Computed values

We ran DFT-r2SCAN on LiLa2AsO6 (C2/m) and found that its formation energy is -2.85 eV/atom.
We ran r2SCANh on NaCuC2 (P4/mmm) and found that its formation energy is 0.28 eV/atom.
When eulytite (bismuth orthosilicate) is calculated with DFT-r2SCAN, the formation energy is -2.18 eV/atom.
When Lu6Co6Ni16Al (Fm-3m) is calculated with DFT-r2SCAN, the formation energy is -0.34 eV/atom.
We ran DFT-r2SCAN on silver(II) fluoride (C2/m) (no spin) and found that its formation energy is -1.29 eV/atom. In the lab, AgF2 (Pbca) shows a formation enthalpy of -370 kJ/mol (298 K).
When TlAlSe3 (Cc) is calculated with HSEsol, the formation energy is -0.64 eV/atom.
When KH3PO4F (P63) is calculated with r2SCAN+rVV10, the formation energy is -1.91 eV/atom.
When Fe4Pt9Au3 (Pm-3m) is calculated with DFT-r2SCAN, the formation energy is -0.20 eV/atom.
We ran r2SCAN+rVV10 on InSiSe3 (C2/m) and found that its formation energy is -0.62 eV/atom.
We ran DFT-r2SCAN on Cs3Pt2Au2Ga (Pmmn) and found that its formation energy is -0.20 eV/atom.
When NaUO2Br2 (Amm2) is calculated with r2SCAN+U, the formation energy is -2.49 eV/atom.
When La2NiScO6 (C2/m) is calculated with r2SCAN+U, the formation energy is -3.16 eV/atom.
When RuOCl2 (Immm) is calculated with r2SCAN+rVV10, the formation energy is -0.99 eV/atom.
We ran DFT-r2SCAN on NaTaH4 (P4/mmm) and found that its formation energy is -0.20 eV/atom.
We ran DFT-r2SCAN on LiBeSbO3 (P-1) and found that its formation energy is -2.14 eV/atom.
We ran DFT-r2SCAN on NaCd2F5 (C2/c) and found that its formation energy is -2.56 eV/atom.